Simulation summary

Within PET-MAD-S 1.6 (machine-learned potential), Zn4Si3GeN8 (P1) is found to have a bulk modulus of 196 GPa.

A neutral S vacancy (site 2 of 2) in SnPt3S4Se4 (P2/m) (24-atom cell, from the pure elements) was studied in rVV10, where its defect formation energy equals 1.99 eV.

A (100) slab of ordered InTe0.5S0.5 (#31) (t_film = 6.3 Å) was studied in PBEsol, where its electron affinity equals 4.80 eV.

A neutral missing tungsten atom (site 3 of 4) in ordered WS0.25Se1.75 (#156) (36-atom cell, chemical potentials of the pure elements) was studied in PBE+D3(BJ), where its defect formation energy equals 5.24 eV.